DFT results

Q: What does r2SCAN meta-GGA give for CaF2 [Pnma, #62] (temperature: 300 K)?
A: The lattice thermal conductivity is 2.8 W/(m K), the isotopically pure lattice thermal conductivity is 2.8 W/(m K), the lattice thermal conductivity in 100 nm grains is 2.6 W/(m K), the lattice thermal diffusivity is 0.96 mm²/s, the isochoric heat capacity is 2.95 MJ/(m³ K) and the heat capacity weighted anharmonic linewidth percent of frequency is 4.6.
Experiment gives CaF2 (cubic, Fm-3m) a thermal conductivity of 9.71 W/(m K) (single crystal, 309 K).